Computed values

Task: estimate the GGA-PBEsol result for CCr2Lu2Si2 [#69].
Answer: density of states within about 0.4 eV of the Fermi level 0.772 states/eV per atom

Q: What does LDA give for Ag7Al [#2]?
A: The density of states within about 0.4 eV of the Fermi level is 0.276 states/eV per atom.

Q: What does LDA give for AlAu6Y [#12]?
A: The density of states within about 0.4 eV of the Fermi level is 0.305 states/eV per atom.

Task: estimate the GGA-PBEsol result for AlBaCuZn [#160].
Answer: density of states within about 0.4 eV of the Fermi level 0.561 states/eV per atom

Task: estimate the HSE result for Sb substituting for Bi in Sr3BiO6 [R-3] (1 in 4).
Answer: density of states within about 0.4 eV of the Fermi level 0.798 states/eV per atom

Q: What does r²SCAN give for a neutral Y vacancy in Y6In2CO [Fm-3m] (30-atom cell)?
A: The density of states within about 0.4 eV of the Fermi level is 0.354 states/eV per atom.

Q: What does HISS give for germanium replacing indium in rock-salt indium monotelluride (1 in 16)?
A: The density of states within about 0.4 eV of the Fermi level is 0.364 states/eV per atom.

Task: estimate the MS-PBEl result for TaTiW2 [#164].
Answer: density of states within about 0.4 eV of the Fermi level 1.014 states/eV per atom

Task: estimate the r²SCAN+rVV10+SOC result for a neutral Mg-on-In antisite in Mg9In2Al [P4/mmm] (48-atom cell).
Answer: density of states within about 0.4 eV of the Fermi level 0.379 states/eV per atom

Q: What does HSE give for aluminum replacing zinc in Mg3Pt3Zn2 [#193] (1 in 8)?
A: The density of states within about 0.4 eV of the Fermi level is 0.314 states/eV per atom.

Task: estimate the MS-PBEl result for bismuth replacing antimony in MgP2Pt7Sb2 [#12] (1 in 8) (remark: doubtful).
Answer: density of states within about 0.4 eV of the Fermi level 0.383 states/eV per atom

Task: estimate the LDA (VWN) result for CuPd2V [#65].
Answer: density of states within about 0.4 eV of the Fermi level 0.877 states/eV per atom